Simulation summary

Crystal & Space group & Theory & Volumetric mass density [g/cc] & Decomposition energy (negative if stable) [meV per atom] & Cohesive energy per atom [eV atom⁻¹] \\
\hline
orthorhombic LiSiON & Iba2 & r2SCAN meta-GGA & 2.67 & 17 & 5.50 \\